Simulation summary

rev-vdW-DF2 run on α-cristobalite SiO2(101) surface with 4.9 single silanol groups per nm², band of the Si-O stretch of OH bonded to Si (mixed with the wag of CH2 bonded to C and Ru; motion of the slab's own bonds; the higher in wavenumber of 2 such; one mode per cell) at the reacting site after the step O-H* + Ru(EtCp)(dmpd) → O-Ru(dmpd)* + EtCpH (dmpd = 2,4-dimethylpentadienyl), computational cell 1.6 nm² in area (remark: not checked against measurements; the product may have lower forms) finished: integrated IR absorption intensity per cell, polarised along the surface normal = 1.5 km/mol